r²SCAN+SOC run on Au3CuIn [P21/c], (001) surface, 16.6 Å film (remark: doubtful: it includes the strain energy of another functional's geometry) finished: surface energy = 1.0 J/m²
r2SCAN meta-GGA run on MnRhPtAl (110) surface [F-43m, no. 216], 4.3 Å thick finished: surface energy = 1.8 J/m²
HISS run on HfCo4As2 (100) surface [P42/mnm, no. 136], 7.0 Å thick (remark: doubtful: it includes the strain energy of another functional's geometry) finished: surface energy = 1.3 J/m²
GGA-PBEsol run on BaMnP (100) surface [P4/nmm, no. 129], 7.5 Å thick finished: surface energy = 1.0 J/m²
PET-OMat-S (machine-learned potential) run on CoNiB (010) surface [Fdd2, no. 43], 6.9 Å thick finished: surface energy = 2.3 J/m²
HSE06 hybrid DFT run on Rh2O3(II), (100) surface, 14.5 Å thick finished: surface energy = 1.4 J/m²
rev-vdW-DF2 run on RuPt5 (101) surface [P4/mmm, no. 123], 8.0 Å thick (remark: doubtful: it includes the strain energy of another functional's geometry) finished: surface energy = 2.4 J/m²
PET-OMat-S (machine-learned potential) run on RuIr4Co3 [P4/mmm], (110) surface, 5.6 Å film finished: surface energy = 2.8 J/m²
rev-vdW-DF2 run on V2Pd3 (110) surface [Cmcm, no. 63], 8.9 Å thick (remark: doubtful: it includes the strain energy of another functional's geometry) finished: surface energy = 2.5 J/m²
r2SCAN meta-GGA run on Fr2HgF2Cl2 [I4/mmm], (100) surface, 7.4 Å film finished: surface energy = 0.2 J/m²
TM run on Ir7Rh2 (11-20) surface [P-31m, no. 162], 9.4 Å thick (remark: doubtful: it includes the strain energy of another functional's geometry) finished: surface energy = 3.4 J/m²
r2SCAN meta-GGA run on CdZnS2 (110) surface [Pmn21, no. 31], 13.7 Å thick finished: surface energy = 0.4 J/m²
DFT-LDA run on Pb2STe (11-20) surface [R3m, no. 160], 6.4 Å thick finished: surface energy = 0.4 J/m²
DFT-LDA run on Mg3N2 (10-10) surface [P63/mmc, no. 194], 12.0 Å thick (remark: doubtful: it includes the strain energy of another functional's geometry) finished: surface energy = 1.5 J/m²
GGA-PBEsol run on Mg2CdN2 (110) surface [I4/mmm, no. 139], 6.6 Å thick finished: surface energy = 0.6 J/m²
GGA-PBEsol run on YCo2Zn (11-20) surface [R3m, no. 160], 4.0 Å thick finished: surface energy = 1.7 J/m²
r²SCAN+D3(BJ) run on V2RhPd2 (101) surface [I4/mmm, no. 139], 8.0 Å thick (remark: doubtful: it includes the strain energy of another functional's geometry) finished: surface energy = 2.8 J/m²
vdW-DF3-opt1 run on MoPt2 (100) surface [Immm, no. 71], 8.2 Å thick (remark: doubtful: it includes the strain energy of another functional's geometry) finished: surface energy = 2.8 J/m²
r²SCAN+SOC run on TaNb2Mo3 (110) surface [P4/mmm, no. 123], 4.5 Å thick (remark: doubtful: it includes the strain energy of another functional's geometry) finished: surface energy = 2.8 J/m²
HSE06 hybrid DFT run on rock-salt InSe (001) surface [Fm-3m, no. 225], 14.5 Å thick (remark: doubtful: it includes the strain energy of another functional's geometry) finished: surface energy = 0.2 J/m²
r2SCAN meta-GGA run on CrMoCN (11-20) surface [P3m1, no. 156], 7.0 Å thick finished: surface energy = 3.0 J/m²
r2SCAN meta-GGA run on SrZnO2 (10-10) surface [P3121, no. 152], 16.3 Å thick finished: surface energy = 1.1 J/m²
AM05 run on Y3Pd2Al (110) surface [P4/mmm, no. 123], 9.8 Å thick (remark: doubtful: it includes the strain energy of another functional's geometry) finished: surface energy = 1.2 J/m²
GGA-PBEsol run on Sr4ZnIn (110) surface [P4/mmm, no. 123], 11.2 Å thick finished: surface energy = 0.5 J/m²
GGA-PBEsol run on ScAuZnAl (110) surface [F-43m, no. 216], 4.5 Å thick finished: surface energy = 1.3 J/m²
r²SCAN+rVV10+SOC run on Zr3RuRh2 (10-10) surface [P-3m1, no. 164], 8.0 Å thick (remark: doubtful: it includes the strain energy of another functional's geometry) finished: surface energy = 2.1 J/m²
HSE12s run on NaLi4NBr2 (11-20) surface [R-3m, no. 166], 9.5 Å thick (remark: doubtful: it includes the strain energy of another functional's geometry) finished: surface energy = 0.3 J/m²
DFT-LDA run on HgP2 (001) surface [P43212, no. 96], 19.6 Å thick (remark: doubtful: it includes the strain energy of another functional's geometry) finished: surface energy = 0.6 J/m²
r2SCAN meta-GGA run on Hf2MoPd [P4/mmm], (110) surface, 9.3 Å film finished: surface energy = 2.2 J/m²
GGA-PBEsol run on ScHf4Rh5 (110) surface [P4/mmm, no. 123], 6.9 Å thick finished: surface energy = 1.7 J/m²
PET-OMat-S (machine-learned potential) run on Fe6Pt5Ni (001) surface [Immm, no. 71], 16.9 Å thick finished: surface energy = 2.1 J/m²
BLYP run on WCr [P4/nmm], (001) surface, 18.0 Å film (remark: doubtful: it includes the strain energy of another functional's geometry) finished: surface energy = 3.1 J/m²